We ran r²SCAN+rVV10 on ZrRuP2 (Pnma, orthorhombic) and found that its magnetic moment per atom is 0.00 μB/atom. We ran derived from DFT (r²SCAN) on Rb3AsTeSeS2 (Pnma, orthorhombic) (start: r²SCAN) and found that its r2SCAN mean-field band gap underlying one-shot GW is 1.90 eV. We ran r²SCAN+rVV10 on the (10-13) surface of GaSnSb (P63/mmc) and found that its γ_surf is 0.70 J m⁻². We ran r²SCAN+rVV10 on Ag2GeMo2S3 (Pm, monoclinic) and found that its shear modulus is 32 GPa and its elastic modulus (E) is 86 GPa. When MgNiMnO4 (Cmmm, orthorhombic) is calculated with r²SCAN+U, the density ρ is 4.67 g cm⁻³ and the signed distance to the hull of all other phases (positive above) is 16 meV atom⁻¹. We ran DFT (r2SCAN) on Mn3MoN4 (P-3m1) and found that its density ρ is 6.86 g cm⁻³, its signed distance to the hull of all other phases (positive above) is 4 meV atom⁻¹, its E_coh is 4.92 eV atom⁻¹ and its total DOS at the Fermi energy is 0.12 per eV per atom. We ran r²SCAN+U on MnIrO4 (Cmmm, orthorhombic) and found that its largest local moment is 3.08 μ_B, its J_s is 0.40 T, its abs(P(E_F)) is 41 % and its energy of the lowest non-ferromagnetic order relative to the ferromagnetic state is 29.2 meV per magnetic atom. When Fe2Re4O16(O2)·12H2O (P-1, triclinic) is calculated with r²SCAN+rVV10, the E_f is -1.27 eV atom⁻¹. We ran r²SCAN+rVV10 on MnWSiS6 (P-1, triclinic) and found that its V/N is 21.9 A^3/atom. We ran r²SCAN+rVV10 on NaMgAlIrO6 (C2, monoclinic) and found that its magnetic moment per atom is 0.00 μB/atom. When V5Co2 (I4/mmm, tetragonal) is calculated with DFT (r2SCAN), the E_f is -0.09 eV atom⁻¹. When CrTiN (P4/nmm) is calculated with DFT (r2SCAN), the shear modulus is 158 GPa and the elastic modulus (E) is 371 GPa.